L12 Pt3Sn (space group Pm-3m), (311) surface, 6.0 Å film
functional: hybrid DFT (HSE06)
DOS near EF (about ±0.2 eV): 0.454 states/eV per atom

Pd3Au (space group I4/mmm), (100) surface, 5.9 Å film
functional: DFT-PBEsol
DOS near EF (about ±0.2 eV): 1.817 states/eV per atom

Zr₃FeCu (space group C2/m)
functional: optPBE-vdW
DOS near EF (about ±0.2 eV): 1.003 states/eV per atom

Mg8Au3Sn2 (space group Cmmm), (010) surface, 6.8 Å film
functional: DFT-PBEsol
DOS near EF (about ±0.2 eV): 0.444 states/eV per atom

ZrRu₂Si₂, (100)-cut slab, about 8 Å thick (on the ordered crystal's own axes), with Co for the outermost Ru
functional: DFT-PBEsol
DOS near EF (about ±0.2 eV): 0.688 states/eV per atom

Ru2CoNi3 (space group P3m1), (11-20) surface, 3.9 Å film
functional: DFT (r2SCAN)
DOS near EF (about ±0.2 eV): 1.061 states/eV per atom
spin polarisation in the vicinity of the Fermi level: -34.98 %
largest single-site spin moment (m_max): 2.079 μ_B

La3AgAl3Ge2 (space group P-62m), (10-10) surface, 18.9 Å film
functional: HSE03
DOS near EF (about ±0.2 eV): 0.383 states/eV per atom

Sc4HfN4 (space group R-3m)
functional: optB88-vdW
DOS near EF (about ±0.2 eV): 0.338 states/eV per atom

Y₂ZnSn (space group P2₁/m), (010) facet, 8.4 Å film
functional: DFT (r2SCAN)
DOS near EF (about ±0.2 eV): 0.858 states/eV per atom

RhPt₃ (space group Pm-3m), (111) facet, 4.5 Å film
functional: DFT (LDA)
remark: doubtful
DOS near EF (about ±0.2 eV): 2.227 states/eV per atom

Cu3Au-type Mn₃Sb, (111) facet, 4.3 Å film
functional: hybrid DFT (HSE06)
DOS near EF (about ±0.2 eV): 0.374 states/eV per atom
spin polarisation in the vicinity of the Fermi level: -77.21 %
largest single-site spin moment (m_max): 4.178 μ_B

MgLaYAg (space group P4mm)
functional: WC
DOS near EF (about ±0.2 eV): 1.049 states/eV per atom
Fermi velocity averaged over the Fermi surface: 2.472 10⁵ m/s

HfZr3Sb2P2 (space group P3m1)
functional: SG4
DOS near EF (about ±0.2 eV): 0.229 states/eV per atom

Ta3Ru4Al (space group R-3m), (11-20) surface, 8.7 Å film
functional: hybrid DFT (HSE06)
DOS near EF (about ±0.2 eV): 0.351 states/eV per atom

Au₃In₅Sn, (010)-cut slab, about 14 Å thick ({110} on the underlying cubic axes)
functional: DFT-PBEsol
DOS near EF (about ±0.2 eV): 0.393 states/eV per atom

LaZr2Ir2 (space group I4/mmm)
functional: hybrid DFT (HSE06)
DOS near EF (about ±0.2 eV): 0.662 states/eV per atom

ZrTi₂V₂N₅ (space group I4/mmm)
functional: optB88-vdW
DOS near EF (about ±0.2 eV): 0.585 states/eV per atom

MgScS₂ (space group R-3m), (11-20) facet, 3.6 Å film
functional: mBEEF
DOS near EF (about ±0.2 eV): 0.859 states/eV per atom

Ta₃V₂C₅, (100)-cut slab, about 9 Å thick ({211} on the underlying cubic axes)
functional: DFT (r2SCAN)
DOS near EF (about ±0.2 eV): 0.319 states/eV per atom

CrRu₂ (space group C2/m), (100) facet, 9.3 Å film
functional: DFT-PBEsol
DOS near EF (about ±0.2 eV): 1.168 states/eV per atom

Ba5Mg4In4 (space group C2/m), (101) surface, 14.1 Å film
functional: DFT (r2SCAN)
DOS near EF (about ±0.2 eV): 0.830 states/eV per atom

MgIrCoAl (space group F-43m), (110) facet, 8.4 Å film
functional: DFT-PBEsol
DOS near EF (about ±0.2 eV): 1.001 states/eV per atom
spin polarisation in the vicinity of the Fermi level: -43.31 %
largest single-site spin moment (m_max): 1.141 μ_B

Mo2Pd3, (001) film, about 10 Å thick ({100} on the underlying cubic axes), with Ni for the outermost Pd
functional: vdW-DF3-opt1
DOS near EF (about ±0.2 eV): 1.083 states/eV per atom

PtNi₂, (010)-cut slab, about 11 Å thick
functional: DFT (r2SCAN)
DOS near EF (about ±0.2 eV): 1.034 states/eV per atom
spin polarisation in the vicinity of the Fermi level: -76.73 %
largest single-site spin moment (m_max): 0.960 μ_B

Pd₃NiZn₂ (space group Cmmm), (010) facet, 6.3 Å film
functional: DFT (r2SCAN)
DOS near EF (about ±0.2 eV): 0.452 states/eV per atom
spin polarisation in the vicinity of the Fermi level: -34.16 %
largest single-site spin moment (m_max): 1.047 μ_B

Sr₃Au₄Cu₂ (space group C2/m), (001) facet, 8.4 Å film
functional: optB88-vdW
remark: doubtful
DOS near EF (about ±0.2 eV): 0.364 states/eV per atom

ordered ScAs₀.₅Sb₀.₅ (space group R-3m), (11-20) facet, 7.9 Å film
functional: DFT-PBEsol
DOS near EF (about ±0.2 eV): 0.306 states/eV per atom

NbW (space group Fd-3m), (111) facet, 7.4 Å film
functional: PBEsol+SOC
DOS near EF (about ±0.2 eV): 1.041 states/eV per atom

Zr₅In₃ (space group Fmmm), (110) facet, 7.6 Å film
functional: HSE12
DOS near EF (about ±0.2 eV): 0.743 states/eV per atom

CoPt₂Ni (space group Pmm2), (110) facet, 8.6 Å film
functional: hybrid DFT (HSE06)
remark: doubtful: the cells may be in different spin or electronic states, so their differences needn't come from the stated change
DOS near EF (about ±0.2 eV): 0.314 states/eV per atom
spin polarisation in the vicinity of the Fermi level: -24.09 %
largest single-site spin moment (m_max): 2.436 μ_B

La₃Ta₂N₆, (101)-cut slab, about 12 Å thick
functional: DFT-PBEsol
DOS near EF (about ±0.2 eV): 0.177 states/eV per atom

Ni₂AlP (space group P2₁/c), (001) facet, 7.8 Å film
functional: DFT-PBEsol
DOS near EF (about ±0.2 eV): 0.602 states/eV per atom